Computed values

H-terminated Si(001)-(2×1) under −1.5% biaxial strain, reaction SiCl2(g) + H* → SiHCl2* (insertion in a surface bond) at a surface Si atom, 2.29 nm² simulation cell by transition-state theory on HSE06-D3(BJ)//r²SCAN+rVV10 (remark: not checked against measurements) → log10 of the rate constant in s⁻¹ from the adsorbed state at 800 °C 9.2, log10 of the rate constant in s⁻¹ from the adsorbed state at 1000 °C 9.7